Calculated properties

Al2SeS in P-3m1 was studied in PBE+D3(BJ), where its lowest optical phonon at the zone centre (negative if imaginary) equals 23.80 cm⁻¹, its mean electronic relative permittivity equals 6.372, its long-wavelength refractive index (mean over directions) equals 2.524 and its birefringence (extraordinary less ordinary index) equals -0.333.

Within rev-vdW-DF2, Ti2Si3C5 in R3m is found to have a density of states within about 0.2 eV of the Fermi level of 0.335 states/eV per atom.

Within PBE, Ta4WC5 in I4/m (+4.5% strain along [001], no Poisson relaxation) is found to have a mean distance to the nearest neighbour of 2.214 Å, a shortest distance from Ta to its first shell of neighbours of 2.210 Å and a longest distance from Ta to its first shell of neighbours of 2.327 Å.

Within LDA, GaAlAs2 in P-4m2 (with the lattice vectors of GaAlP2) (remark: doubtful) is found to have a mean electronic relative permittivity of 10.40.

ZrNb5CN5 in P3m1 (under an applied pressure of 8 GPa) was studied in PBEsol, where its density of states within about 0.4 eV of the Fermi level equals 0.393 states/eV per atom.

SnMoS4 in P3m1 was studied in vdW-DF, where its density of states within about 0.2 eV of the Fermi level equals 0.328 states/eV per atom.

Within WC, WSiC2 in P63mc ((0001) in-plane biaxial strain of +3%) is found to have a density of states within about 0.2 eV of the Fermi level of 0.487 states/eV per atom.

Within WC, KCuMoN2 in P-4m2 (remark: doubtful: it includes the strain energy of another functional's geometry) is found to have a formation energy of 0.01 eV per atom.

In experiments on LiNbO3 (hexagonal, R3c), the formation enthalpy is -1365.2 kJ/mol (298 K). Within SevenNet-l3i5 (machine-learned potential), LiNbO3 in P4/mbm is found to have a formation energy of -2.37 eV per atom.

Measurements on Ge (Fd-3m) find a highest zone-centre phonon of 301 cm⁻¹ (diamond type, Raman scattering). diamond-cubic Ge in Fd-3m was studied in PBE (remark: without LO-TO splitting), where its highest zone-center phonon frequency equals 270 cm⁻¹.

Within vdW-DF, Sr2ScTaO6 in Amm2 (strained +1.8% in shear between [001] and [100]) (remark: doubtful: the cell may not be fully relaxed) is found to have a mean electron effective mass of 0.47 electron masses.

Within PET-OMAD-S (machine-learned potential), V4CP2 in P-62m is found to have a volume of 11.5 Å³ per atom.

Within LDA, NaScF4 in R-3m is found to have a formation energy of -3.77 eV per atom.

Within PBEsol, Ti2PdZn in P4/mmm ((001) in-plane biaxial strain of -3%) is found to have a volume of 14.9 Å³ per atom.

Within PBEsol, TaSi3C4 in P3m1 (+1.6% strain along [11-20], no Poisson relaxation) is found to have a calculated band gap of 0.00 eV.

Within PBEsol, NiPdSi2 in P21/m is found to have a density of 6.944 g/cm³, a mean distance to the nearest neighbour of 2.326 Å, a lattice constant a of 5.373 Å, a lattice constant b of 3.382 Å, a lattice constant c of 5.824 Å and a β of the conventional cell of 90.48 °.

Within PBE, YPd3Ge in P4mm ((001) in-plane biaxial strain of +1%) is found to have a density of states within about 0.2 eV of the Fermi level of 0.568 states/eV per atom, an energy relative to the unstrained cell of 1.326 meV/atom and a mean in-plane stress, positive in tension of 1.082 GPa.

Within HSE06@PBE, a freestanding sheet of In5GaTe6 is found to have an electron affinity of 3.53 eV.

Experimentally, ZrO2 (cubic fluorite, Fm-3m) at ambient pressure has a band gap of 5.8 eV (indirect). Within PBE0, cubic ZrO2 in Fm-3m (at 3 GPa) is found to have a calculated band gap of 5.78 eV.

Zn4S3Te in Cm ((001) in-plane biaxial strain of -1%) was studied in SevenNet-0 (machine-learned potential), where its volume equals 22.3 Å³ per atom.

Ta2TiMoS8 in Pmm2 (+1% biaxial strain in the (010) plane) was studied in r2SCAN+D3(BJ), where its longest distance from Ta to its first shell of neighbours equals 2.486 Å and its strain normal to the (010) plane equals -0.388 %.

Fe3Pt2Ni3 in Pmmm was studied in r2SCAN, where its net magnetic moment equals 1.52 μB per atom.

MgPbGe2N4 in Cm (at 8 GPa) was studied in rev-vdW-DF2 (remark: doubtful), where its hole mass (harmonic mean over directions) equals 0.909 m_e.

LiNbO3-type MnTiO3 (+3% (0001) biaxial strain, out-of-plane dimension fixed) was studied in mBJ, where its calculated band gap equals 2.01 eV.